{"formula": "LiTlZrF6", "sg": "P312", "case": "-3% biaxial strain in the (0001) plane", "xc": "r2SCAN", "calculated smallest direct gap [eV]": 5.954}
{"formula": "SnHfSi2O8", "sg": "Cmmm", "xc": "HSEsol", "calculated smallest direct gap [eV]": 4.653}
{"formula": "ZnCd3S2Te2", "sg": "#160", "xc": "HSE06", "calculated smallest direct gap [eV]": 0.942}
{"formula": "Ga5P4Sb", "sg": "#160", "case": "P = 4.5 GPa", "xc": "HSE06", "calculated smallest direct gap [eV]": 0.712}
{"formula": "BiLiS2", "sg": "#166", "case": "(0001) in-plane biaxial strain of -0.75%", "xc": "DD-r²SCANH", "calculated smallest direct gap [eV]": 2.255}
{"formula": "AlGa5P4As2", "sg": "#156", "case": "ε_[11-20] = +1%, uniaxial", "xc": "WC", "calculated smallest direct gap [eV]": 0.757}
{"formula": "half-Heusler FeVSb", "case": "ε_[001] = +1%, uniaxial", "xc": "PBEsol", "calculated smallest direct gap [eV]": 0.946}
{"formula": "Ge2Se", "sg": "Cmcm", "case": "at 2 GPa", "xc": "HISS", "remark": "doubtful", "calculated smallest direct gap [eV]": 0.236}
{"formula": "ZnMgCsBO3Br2", "sg": "#146", "xc": "PBE0", "calculated smallest direct gap [eV]": 6.260, "GH [GPa]": 13.25, "E_Hill [GPa]": 35.21, "elastic stiffness coefficient c11 [GPa]": 81.23, "elastic stiffness coefficient c12 [GPa]": 30.82, "elastic stiffness coefficient c13 [GPa]": 20.06}
{"formula": "zinc blende SiGe", "sg": "#216", "xc": "evGW0@PBEsol", "calculated smallest direct gap [eV]": 2.613}
{"formula": "In2Al2PAsSb2", "sg": "#42", "case": "ε_[100] = +1%, uniaxial", "xc": "HSE06", "calculated smallest direct gap [eV]": 0.928, "strain-induced change in total energy [meV per atom]": 0.750, "σ_uniaxial (tensile > 0) [GPa]": 0.858}
{"formula": "GaYN2", "sg": "#115", "case": "ε_[100] = +1%, uniaxial", "xc": "r2SCAN", "calculated smallest direct gap [eV]": 2.074}